Simulation summary

compound	symmetry	case	method	remark	solute-vacancy binding energy (positive if they attract) [eV]
ruthenium silicide (RuSi)	Pm-3m, #221	vacancy-mediated migration of titanium, replacing silicon, with a silicon-site vacancy as its partner	RPBE on r2SCAN geometries	not checked against measurements	0.15